According to PBEsol, Al3 Cu1 Sc2 (space group Cm) has a longitudinal sound speed in the polycrystalline material of 6.810 km s⁻¹, a shear sound speed (polycrystalline) of 4.088 km s⁻¹ and a θ$_D$^el of 520.9 K.
At the PBEsol level, ordered AlP$_{0.6}$Sb$_{0.4}$ (space group R3m) (remark: doubtful: the gap is so narrow that the bands may be inverted) shows an effective mass of electrons of 0.34 mₑ.
According to B3LYP, Si3Ge2Sn (space group I-4m2) (-1.2% uniaxial strain along [001]) has a theoretical direct band gap of 1.313 eV.
According to HSE12, Cu4 Nb1 Rh1 (space group F$\bar{4}$3m) (remark: without LO-TO splitting) has a top zone-centre optical mode of 380 cm^-1.